Calculated properties

HSE06 run on ZrTi2N (space group C2/m) finished: mean atomic volume = 15.0 Å3/atom